Mo2RhPd [P4/mmm] / r2SCAN / average QTAIM atomic volume of Mo 13.8 Å^3 / average QTAIM atomic volume of Rh 15.3 Å^3 / average QTAIM atomic volume of Pd 16.0 Å^3
TaVB4 [Immm] / r2SCAN / average QTAIM atomic volume of Ta 10.9 Å^3 / average QTAIM atomic volume of V 8.5 Å^3 / average QTAIM atomic volume of B 8.0 Å^3
NiPt3Zn2 [P4/mmm] / r2SCAN / average QTAIM atomic volume of Ni 9.8 Å^3 / average QTAIM atomic volume of Pt 17.8 Å^3 / average QTAIM atomic volume of Zn 9.9 Å^3
strontium orthostannate (Sr2SnO4) [P42/ncm] / r2SCAN / average QTAIM atomic volume of Sr 17.1 Å^3 / average QTAIM atomic volume of Sn 9.4 Å^3 / average QTAIM atomic volume of O 15.1 Å^3
BaMgIn2Al [I-4m2] / r2SCAN / average QTAIM atomic volume of Ba 29.1 Å^3 / average QTAIM atomic volume of Mg 8.9 Å^3 / average QTAIM atomic volume of In 38.8 Å^3 / average QTAIM atomic volume of Al 23.9 Å^3
Eu3SbO7 [Cmcm] / r2SCAN / average QTAIM atomic volume of Eu 15.1 Å^3 / average QTAIM atomic volume of Sb 9.1 Å^3 / average QTAIM atomic volume of O 14.0 Å^3
Sr2CaPtO6 [P21/c] / r2SCAN / average QTAIM atomic volume of Sr 16.6 Å^3 / average QTAIM atomic volume of Ca 10.8 Å^3 / average QTAIM atomic volume of Pt 11.0 Å^3 / average QTAIM atomic volume of O 13.8 Å^3
NH4HCO3 [Pccn] / r2SCAN+rVV10 / average QTAIM atomic volume of C 3.2 Å^3 / average QTAIM atomic volume of H 2.3 Å^3 / average QTAIM atomic volume of O 16.3 Å^3 / average QTAIM atomic volume of N 15.5 Å^3
C14H15NO5 [P1] / r2SCAN+rVV10 / average QTAIM atomic volume of C 8.8 Å^3 / average QTAIM atomic volume of H 5.4 Å^3 / average QTAIM atomic volume of O 16.7 Å^3 / average QTAIM atomic volume of N 10.1 Å^3
Nd2RhSi3 [P6/mmm] / r2SCAN / average QTAIM atomic volume of Nd 19.7 Å^3 / average QTAIM atomic volume of Rh 23.6 Å^3 / average QTAIM atomic volume of Si 20.3 Å^3
Ba3Mg7Zn2 [R-3m] / r2SCAN / average QTAIM atomic volume of Ba 33.4 Å^3 / average QTAIM atomic volume of Mg 23.4 Å^3 / average QTAIM atomic volume of Zn 45.7 Å^3
YSbO4 [I41/a] / r2SCAN / average QTAIM atomic volume of Y 11.8 Å^3 / average QTAIM atomic volume of Sb 10.3 Å^3 / average QTAIM atomic volume of O 13.3 Å^3
Na3PaCl7 [Cm] / r2SCAN+rVV10 / average QTAIM atomic volume of Na 9.7 Å^3 / average QTAIM atomic volume of Pa 19.1 Å^3 / average QTAIM atomic volume of Cl 32.8 Å^3
RhPd3Pt3 [R-3] / r2SCAN / average QTAIM atomic volume of Rh 14.0 Å^3 / average QTAIM atomic volume of Pd 14.3 Å^3 / average QTAIM atomic volume of Pt 16.0 Å^3
Pt6Cu5In [P2/m] / r2SCAN / average QTAIM atomic volume of Pt 17.5 Å^3 / average QTAIM atomic volume of Cu 10.4 Å^3 / average QTAIM atomic volume of In 12.7 Å^3
CoFeAlSe4 [P4122] / r2SCAN / average QTAIM atomic volume of Co 10.5 Å^3 / average QTAIM atomic volume of Fe 14.6 Å^3 / average QTAIM atomic volume of Al 5.5 Å^3 / average QTAIM atomic volume of Se 26.7 Å^3
Mg17Zn11Al [Cm] / r2SCAN / average QTAIM atomic volume of Mg 7.8 Å^3 / average QTAIM atomic volume of Zn 33.0 Å^3 / average QTAIM atomic volume of Al 33.9 Å^3
Cs2HgCd2Se4 [C2/m] / r2SCAN+rVV10 / average QTAIM atomic volume of Cs 37.3 Å^3 / average QTAIM atomic volume of Hg 24.8 Å^3 / average QTAIM atomic volume of Cd 20.6 Å^3 / average QTAIM atomic volume of Se 35.3 Å^3
LaScAg2Sn2 [P3m1] / r2SCAN / average QTAIM atomic volume of La 24.3 Å^3 / average QTAIM atomic volume of Sc 13.0 Å^3 / average QTAIM atomic volume of Ag 24.1 Å^3 / average QTAIM atomic volume of Sn 29.8 Å^3
ScMoO2 [C2/c] / r2SCAN+U / average QTAIM atomic volume of Sc 8.3 Å^3 / average QTAIM atomic volume of Mo 21.4 Å^3 / average QTAIM atomic volume of O 13.1 Å^3
MnTi3S6 [P-31c] / r2SCAN / average QTAIM atomic volume of Mn 10.8 Å^3 / average QTAIM atomic volume of Ti 9.1 Å^3 / average QTAIM atomic volume of S 24.2 Å^3
NiCu3 [Pm-3m] / r2SCAN / average QTAIM atomic volume of Ni 11.4 Å^3 / average QTAIM atomic volume of Cu 11.1 Å^3
ScPt5Sb [P4/mmm] / r2SCAN / average QTAIM atomic volume of Sc 9.1 Å^3 / average QTAIM atomic volume of Pt 19.1 Å^3 / average QTAIM atomic volume of Sb 16.7 Å^3
P4N4Cl8 [P42/n] / r2SCAN+rVV10 / average QTAIM atomic volume of P 4.5 Å^3 / average QTAIM atomic volume of N 18.4 Å^3 / average QTAIM atomic volume of Cl 30.3 Å^3
Sc3Pd2Ga [P4/mmm] / r2SCAN / average QTAIM atomic volume of Sc 11.3 Å^3 / average QTAIM atomic volume of Pd 25.2 Å^3 / average QTAIM atomic volume of Ga 24.9 Å^3
C2H9CoNO7P2 [P-1] / r2SCAN+U+rVV10 / average QTAIM atomic volume of N 15.5 Å^3 / average QTAIM atomic volume of H 3.4 Å^3 / average QTAIM atomic volume of Co 9.5 Å^3 / average QTAIM atomic volume of C 9.3 Å^3 / average QTAIM atomic volume of P 3.5 Å^3 / average QTAIM atomic volume of O 15.7 Å^3
As2Te2S [P-1] / r2SCAN+rVV10 / average QTAIM atomic volume of As 22.9 Å^3 / average QTAIM atomic volume of Te 37.6 Å^3 / average QTAIM atomic volume of S 26.5 Å^3
Ca2Sb [P4/nmm] / r2SCAN+rVV10 / average QTAIM atomic volume of Ca 16.8 Å^3 / average QTAIM atomic volume of Sb 55.1 Å^3
Cs2Sr(CO3)2 [R-3m] / r2SCAN / average QTAIM atomic volume of Cs 32.9 Å^3 / average QTAIM atomic volume of Sr 17.3 Å^3 / average QTAIM atomic volume of C 3.5 Å^3 / average QTAIM atomic volume of O 16.9 Å^3
HfZrTiZn [P4mm] / r2SCAN / average QTAIM atomic volume of Hf 22.5 Å^3 / average QTAIM atomic volume of Zr 19.6 Å^3 / average QTAIM atomic volume of Ti 14.2 Å^3 / average QTAIM atomic volume of Zn 20.4 Å^3
HgC4N2H4Br2 [C2/m] / r2SCAN+rVV10 / average QTAIM atomic volume of Hg 20.1 Å^3 / average QTAIM atomic volume of C 10.0 Å^3 / average QTAIM atomic volume of N 14.0 Å^3 / average QTAIM atomic volume of H 5.8 Å^3 / average QTAIM atomic volume of Br 36.0 Å^3
MgInGaSn [F-43m] / r2SCAN / average QTAIM atomic volume of Mg 8.4 Å^3 / average QTAIM atomic volume of In 29.3 Å^3 / average QTAIM atomic volume of Ga 21.7 Å^3 / average QTAIM atomic volume of Sn 33.7 Å^3